DFT results

IBrCl2 (P-1) (at 2 GPa) was studied in vdW-DF3-opt2, where its V/N equals 28 Å³ per atom. Within mBEEF, MgAs2 (I4122) is found to have a V/N of 24 Å³ per atom. Within r²SCAN+D3(BJ), Hf2Nb7 (C2/m) is found to have a V/N of 19 Å³ per atom. LuAl (Pm-3m) (-0.8% uniaxial strain along [001]) was studied in r2SCAN, where its V/N equals 21 Å³ per atom.